crystal & symmetry & theory & heat of formation [eV atom⁻¹] \\
\hline
F$_{2}$Li$_{3}$MnO$_{2}$ & Cmmm, orthorhombic & r2SCAN+U & -2.65 \\
BLi$_{2}$Ni$_{6}$ & Fm$\bar{3}$m, cubic & GGA-PBE & -0.11 \\
Ba$_{2}$N$_{4}$TiZr & P4/nmm, tetragonal & r²SCAN & -1.52 \\
AlFeTi$_{2}$ & P4/mmm, tetragonal & GGA-PBE & -0.35 \\
BiCl$_{6}$CuRb$_{2}$ & I4/m, tetragonal & HSEsol & -1.42 \\
KCaN & P4/nmm & r²SCAN & -0.36 \\
AsBe$_{3}$Co$_{4}$ & Cmmm, orthorhombic & r²SCAN & -0.20 \\
IrPt$_{2}$Sc$_{3}$Sn$_{3}$ & P$\bar{6}$2m, hexagonal & r²SCAN & -1.04 \\
LaCrSe3 & Pnma & r²SCAN & -1.56 \\
CrF$_{6}$KNi & Imma, orthorhombic & r²SCAN & -2.83 \\
Ce$_{2}$FeZn$_{6}$ & Fm$\bar{3}$m, cubic & r²SCAN & -0.14 \\
Pb2ZnWO6 & Pmn21 & r²SCAN & -1.80 \\